DFT results

tetragonal Sc₂NbZn (P4/mmm) (-3.6% biaxial strain in the (100) plane, other dimensions held) was studied in r2SCAN meta-GGA (remark: without LO-TO splitting), where its highest zone-center phonon equals 258 cm-1.

Within SG4, Au2CuSn (R3m) (-1.5% biaxial strain in the (10-10) plane) is found to have a density of states within about 0.2 eV of the Fermi level of 0.340 states/eV per atom, a mean Fermi velocity of 9.602 10⁵ m/s and a mean in-plane stress, positive in tension of -0.400 GPa.